At the r²SCAN level, the (100) surface of Ni2FeO4 [Fd-3m] (ending in half a plane of Fe over Ni2O4) shows a work function of 5.6 eV.

At the HSE level, Rb8ZrMo6O24(010) surface [C2/m] (2 O termination above Rb2O2, from the bulk band edges) shows an ionization energy of 8.0 eV.

At the r2SCAN with HSE06 band edges level, the Si(Mg) defect in high-temperature clinoenstatite (MgSiO3) (Wyckoff position 4e at (0, 0.1, 0.25)) (remark: further charges may be stable) shows an emission width at 300 K (hole capture at charge +1) of 0.99 eV.

At the HSE level, F migration by the interstitial mechanism in InGaZnO4 [P2/m] (ordered crystalline, charge -1) shows a migration barrier (along [0 1 0]) of 1.01 eV.

At the r2SCAN+rVV10 with HSE06 band edges level, P on Se's site in GeAsSe [C2/m] shows a transition level above valence band (0/-1) of 0.84 eV and a transition level below conduction band (0/-1) of 0.24 eV.

At the r2SCAN+rVV10 level, the (10-1) surface of CaYCuTe3 [P21/m] (ending in Ca over Te, from the bulk band edges) shows an ionization energy of 3.9 eV.

According to r2SCAN+rVV10 with HSE06 band edges, Ni on Mg's site in BaMg2Sb2 [P-3m1] has a transition level above valence band (+1/0) of 0.05 eV, a transition level below conduction band (+1/0) of 1.31 eV, a transition level above valence band (0/-1) of 0.81 eV and a transition level below conduction band (0/-1) of 0.55 eV.

According to r2SCAN+rVV10, ordered CdTe0.5Se0.5(112) surface [P-4m2] (Cd termination above CdTeSe) has a surface energy of 0.4 J/m2.

At the r²SCAN level, CaC2(310) surface [I4/mmm] (CaC2 termination above CaC2) shows a surface energy of 0.7 J/m2.

According to HSE, the C(As) defect in chalcopyrite MgSiAs2 [I-42d] (remark: further charges may be stable) has a transition level above valence band (0/-1) of 0.14 eV and a transition level below conduction band (0/-1) of 1.67 eV.

According to r²SCAN, BiFeIrO6(0001) surface [P-31c] (a half-occupied layer of Fe termination above 3 O) has an outer atoms move out from slab middle (Fe) of -1.48 Å.

At the r²SCAN level, the (001) facet of SbO(SO4) [P-1] (a half-occupied layer of Sb termination above O, from the bulk band edges) shows an ionization energy of 6.9 eV.